hybrid DFT (HSE06) predicts that GaO in P42/m has a calculated bandgap of 3.44 eV. DFT (r2SCAN) predicts that NaO3Ru in Cmcm has a calculated bandgap of 0.18 eV. hybrid DFT (HSE06) gives LaAsO4 in I41/amd a calculated bandgap of 6.16 eV. GW (G₀W₀@r2SCAN) gives AlBO3 in P6322 a calculated bandgap of 6.92 eV. hybrid DFT (HSE06) predicts that Si2Te3 (silicon sesquitelluride) in P6122 has a calculated bandgap of 2.56 eV. In experiments on Si2Te3 (P-31c), the band gap is 2.2 eV. hybrid DFT (HSE06) gives CdI6Sn in R3 a calculated bandgap of 1.67 eV. hybrid DFT (HSE06) predicts that CuGaSnTe4 in I-4 has a calculated bandgap of 0.95 eV. DFT (r2SCAN) predicts that AlInMgO8Zn4 in P2/m has a calculated bandgap of 1.81 eV. DFT (r2SCAN) predicts that Ag6GeO9Si2 in P212121 has a calculated bandgap of 0.72 eV. hybrid DFT (HSE06) predicts that BeBi2Cs6Te in R-3m has a calculated bandgap of 1.39 eV. hybrid DFT (HSE06) predicts that GdN2Y in R-3m has a calculated bandgap of 0.51 eV. DFT (r2SCAN) predicts that H5P2Pd12 in P4mm has a calculated bandgap of 0.00 eV. hybrid DFT (HSE06) gives AsBe2N3 in Imm2 a calculated bandgap of 3.95 eV. DFT (r2SCAN) predicts that OSiTm in R-3m (remark: 4f levels left out) has a calculated bandgap of 0.88 eV. hybrid DFT (HSE06) predicts that ZnGeN2 (zinc germanium dinitride) in Pmc21 has a calculated bandgap of 2.69 eV. In the lab, ZnGeN2 (Pna21) shows a band gap of 3.4 eV (vapor-liquid-solid grown, photoluminescence). hybrid DFT (HSE06) gives Ga2PtTe7V2 in P3m1 a calculated bandgap of 0.63 eV.